Calculated properties

Task: estimate the optB86b-vdW result for tetragonal Lu₂O₂ClF (space group P4/nmm).
Answer: net magnetization 0.00 μ_B/atom

Q: What does r²SCAN give for rhombohedral Na₅Mg₂AlF₁₂ (space group R3)?
A: The net magnetization is 0.00 μ_B/atom.

Task: estimate the r²SCAN result for tetragonal potassium lanthanum fluoride (space group P4/mmm).
Answer: net magnetization 0.00 μ_B/atom

Task: estimate the r²SCAN+rVV10 result for orthorhombic cesium tetrachlorogallate (space group Pnma).
Answer: net magnetization 0.00 μ_B/atom

Task: estimate the r²SCAN result for NaTh2ScBi4 (space group R-3m).
Answer: net magnetization 0.00 μ_B/atom

Task: estimate the r²SCAN result for tetragonal Zr₄RhCu (space group P4/mcc).
Answer: net magnetization 0.00 μ_B/atom

Q: What does r²SCAN give for Li2MgGeS4 (space group Pmn21)?
A: The net magnetization is 0.00 μ_B/atom.

Task: estimate the HSE06 result for cubic lead fluoride (space group Fm-3m).
Answer: net magnetization 0.00 μ_B/atom